LDA predicts that the (100) surface of NiRuSi in Pnma, No. 62 (film 8.2 angstroms in thickness) has a work function of 4.65 eV. LDA predicts that a (11-20) film of BaAuGa2 (about 9 Å thick (on the ordered crystal's own axes)) has a work function of 2.95 eV. MS0 gives the (110) surface of Ag2Ba2Ca3 in C2/m, No. 12 (film 8.4 angstroms in thickness) a work function of 2.51 eV. HSEsol gives the (001) surface of CuSSc2 in Cmcm, No. 63 (film 11.2 angstroms in thickness) a work function of 3.22 eV.